Calculated properties

SCAN+rVV10 predicts that orthorhombic Na2PdSe2 (100) in Cmc21 (5.5 Å thin film) (remark: doubtful: it includes the strain energy of another functional's geometry) has a surface energy of 1.0 J/m2. PBEsol predicts that tetragonal Ta3Mo4Cr (110) in P4/mmm (11.1 Å thin film) has a surface energy of 2.9 J/m2. HSE06 predicts that the (010) surface of Mg2Pt3Al in Cmmm (18.5 Å film) (remark: doubtful: it includes the strain energy of another functional's geometry) has a surface energy of 1.7 J/m2. SevenNet-l3i5 (machine-learned potential) gives the (11-20) surface of NbCrGaC in P63mc (4.5 Å film) a surface energy of 2.1 J/m2. EAM (force field) predicts that tetragonal Ti3Ag (100) in P4/nmm (5.7 Å thin film) (remark: doubtful: the cells may differ in a second way, such as a distortion that only some of them made, so their differences needn't come from the stated change) has a surface energy of 1.3 J/m2. r²SCAN gives tetragonal TaPt4 (001) in I4/m (11.7 Å thin film) a surface energy of 2.3 J/m2. HSEsol gives hexagonal Zr3CoAl3Sn2 (10-10) in P-62m (12.1 Å thin film) (remark: doubtful: it includes the strain energy of another functional's geometry) a surface energy of 1.4 J/m2. PBEsol gives rhombohedral SrCa2Zn2Ga2 (11-20) in R-3m (6.7 Å thin film) a surface energy of 0.9 J/m2. LDA predicts that hexagonal PtPd (11-20) in P-6m2 (6.8 Å thin film) (remark: doubtful: it includes the strain energy of another functional's geometry) has a surface energy of 2.4 J/m2. PET-MAD-S 1.6 (machine-learned potential) predicts that monoclinic Bi3Sb2Te2 (100) in C2/m (21.6 Å thin film) has a surface energy of 0.1 J/m2. HISS gives the (001) surface of WIr8 in I4/mmm (5.8 Å film) (remark: doubtful: it includes the strain energy of another functional's geometry) a surface energy of 4.0 J/m2. BLYP gives tetragonal Pt4Si (100) in P4/nmm (5.9 Å thin film) (remark: doubtful: it includes the strain energy of another functional's geometry) a surface energy of 1.2 J/m2. LDA gives the (11-20) surface of Zr2Ti2C3N in R-3m (7.9 Å film) (remark: doubtful: it includes the strain energy of another functional's geometry) a surface energy of 3.4 J/m2. LDA predicts that cubic RuIr3 (111) in Pm-3m (6.6 Å thin film) (remark: doubtful: it includes the strain energy of another functional's geometry) has a surface energy of 3.3 J/m2. MS1 predicts that trigonal TiMo3Ga2C2 (11-20) in P3m1 (7.6 Å thin film) (remark: doubtful: it includes the strain energy of another functional's geometry) has a surface energy of 2.4 J/m2. HISS predicts that the (010) surface of Mg2Cd3S2Se3 in Cm (8.4 Å film) (remark: doubtful: it includes the strain energy of another functional's geometry) has a surface energy of 0.4 J/m2. PBEsol predicts that tetragonal Ta3Mo5 (100) in I4mm (9.0 Å thin film) has a surface energy of 3.0 J/m2. HSE06 predicts that orthorhombic HfZrCoNi (110) in Amm2 (7.6 Å thin film) (remark: doubtful: it includes the strain energy of another functional's geometry) has a surface energy of 1.9 J/m2. PBEsol predicts that monoclinic YSc2N3 (100) in P21/m (5.6 Å thin film) has a surface energy of 2.9 J/m2. vdW-DF-cx predicts that the (100) surface of Co2Cu5 in C2/m (8.2 Å film) (remark: doubtful: it includes the strain energy of another functional's geometry) has a surface energy of 2.5 J/m2. r²SCAN+SOC gives monoclinic La2NSeF (110) in C2/m (7.6 Å thin film) (remark: doubtful: it includes the strain energy of another functional's geometry) a surface energy of 1.1 J/m2. PBEsol predicts that tetragonal Ag2Zn2Sn (100) in P4/mbm (11.8 Å thin film) has a surface energy of 0.7 J/m2. HISS predicts that the (100) surface of La3Ni2Ge2 in Immm (8.5 Å film) (remark: doubtful: it includes the strain energy of another functional's geometry) has a surface energy of 1.2 J/m2. r²SCAN+SOC predicts that rhombohedral Zr2GaC (11-20) in R3m (9.9 Å thin film) (remark: doubtful: it includes the strain energy of another functional's geometry) has a surface energy of 1.9 J/m2.